Compound & Symmetry & System & Functional & Remark & Surface energy σ [J m-2] \\
\hline
BiGa2In6 & C2/m & (110) slab, 8.5 Å thick layer & hybrid DFT (HSE06) & doubtful: it includes the strain energy of another functional's geometry & 0.3 \\
Ga2Fe3 & R-3m & (10-11) slab, 10.1 Å thick layer & DFT (r2SCAN) & doubtful: it includes the strain energy of another functional's geometry & 1.6 \\
Zn2HgS2Se & R3m & (11-20) slab, 5.9 Å thick layer & DFT (r2SCAN) & - & 0.3 \\
ScAsTe & Pnma & (010) slab, 9.7 Å thick layer & MACE-MPA-0 (machine-learned potential) & - & 0.7 \\
InPtRhSc & I-4m2 & (100) slab, 10.7 Å thick layer & r²SCAN+D3(BJ)-ATM & doubtful: it includes the strain energy of another functional's geometry & 1.8 \\
SbAlTe3 & P21/m & (010) surface, 6.1 Å film & DFT (LDA) & doubtful: it includes the strain energy of another functional's geometry & 0.4 \\
Ga2ZnPdSr & I-4m2 & (100) slab, 4.4 Å thick layer & PET-OMat-S (machine-learned potential) & - & 0.7 \\
CuUO4 & P2_1/c & (001) slab, 11.4 Å thick layer & DFT (PBEsol) & - & 0.8 \\
Zr5HfN5 & C2/m & (100) slab, 4.8 Å thick layer & BEEF-vdW & doubtful: it includes the strain energy of another functional's geometry & 2.8 \\
Ba4SSe3 & R-3m & (11-20) surface, 9.2 Å film & hybrid DFT (HSE06) & - & 0.6 \\
KBiSe2 & R3m & (11-20) surface, 6.3 Å film & DFT (PBEsol) & - & 0.5 \\
InZr3 & P6_3/mmc & (10-10) slab, 10.8 Å thick layer & hybrid DFT (HSE06) & doubtful: it includes the strain energy of another functional's geometry & 1.8 \\
ordered Cd0.8Hg0.2S0.6Se0.4 & Imm2 & (100) slab, 8.4 Å thick layer & Stillinger-Weber (force field) & - & 0.8 \\
Sn2Ir2Ba & P4/nmm & (100) slab, 6.8 Å thick layer & hybrid DFT (HSE06) & doubtful: it includes the strain energy of another functional's geometry & 0.9 \\
Al4Ta2Zr & I4/mmm & (101) slab, 12.6 Å thick layer & EAM (force field) & - & 1.2 \\
Cr7Mo6 & R-3m & (10-11) slab, 12.3 Å thick layer & DFT (LDA) & doubtful: it includes the strain energy of another functional's geometry & 3.6 \\
SnAu9 & C2/m & (010) slab, 8.3 Å thick layer & hybrid DFT (HSE06) & doubtful: it includes the strain energy of another functional's geometry & 0.9 \\
MnRu2Sn & Fm-3m & (110) surface, 8.7 Å film & r²SCAN+rVV10 & not the ground state & 2.2 \\
Ta3AsP2 & P-6m2 & (11-20) slab, 6.6 Å thick layer & HISS & doubtful: it includes the strain energy of another functional's geometry & 2.6 \\
Cd3ZnSe3Te & Cm & (010) surface, 4.3 Å film & DFT (r2SCAN) & - & 0.3 \\
Sn4Ir3 & R-3m & (10-11) slab, 7.1 Å thick layer & HISS & doubtful: it includes the strain energy of another functional's geometry & 1.2 \\
YB & Cmcm & (100) surface, 8.8 Å film & hybrid DFT (HSE06) & doubtful: it includes the strain energy of another functional's geometry & 1.7 \\
TaWMo2 & Imm2 & (010) surface, 4.5 Å film & r²SCAN+SOC & doubtful: it includes the strain energy of another functional's geometry & 3.1 \\
Sc5SiS5 & C2/m & (100) surface, 16.5 Å film & MACE-MPA-0 (machine-learned potential) & - & 1.3 \\
TlMnVCl6 & P312 & (11-20) surface, 9.5 Å film & DFT (r2SCAN) & doubtful: the reference from which the result counts may be unsound & 0.2 \\
InCu3Se4 & I-42m & (100) slab, 5.6 Å thick layer & DFT (PBEsol) & - & 0.8 \\
ordered GaAs0.8Sb0.2 & I-4m2 & (100) slab, 6.1 Å thick layer & hybrid DFT (HSE06) & - & 0.7 \\
SnInBr3 & R-3 & (10-11) slab, 12.8 Å thick layer & DFT (r2SCAN) & doubtful: it includes the strain energy of another functional's geometry & 0.1 \\
Ti7Ni3 & P63mc & (10-10) surface, 13.5 Å film & DFT (PBEsol) & - & 2.1 \\
In2Sc3Se6 & C2/m & (010) slab, 11.5 Å thick layer & SevenNet-0 (machine-learned potential) & - & 0.6 \\
ZnTi2Ge3 & Amm2 & (010) slab, 9.1 Å thick layer & BEEF-vdW & doubtful: it includes the strain energy of another functional's geometry & 1.7 \\
LaAu & Pnma & (001) surface, 11.8 Å film & hybrid DFT (HSE06) & doubtful: it includes the strain energy of another functional's geometry & 1.0 \\